Task: estimate the DFT-HSE06 result for K15BaO(CN2)7(OH) in No. 8.
Answer: calculated band gap 4.60 eV

Q: What does DFT-r2SCAN give for Ir2CuB2 in No. 164 (slab: large) (remark: +0.99 eV on another face)?
A: The r2SCAN adsorption energy difference (H2O minus NH3) is 0.67 eV.